Simulation summary

compound  functional  result
Σ35 (513)[11-2] symmetric tilt grain boundary in bcc Mo  DFT-r2SCAN  shortest molybdenum-molybdenum distance 2.38 Å
A15 trimolybdenum silicide  rev-vdW-DF2  closest Mo–Mo separation 2.446 Å; closest Mo-Si contact 2.734 Å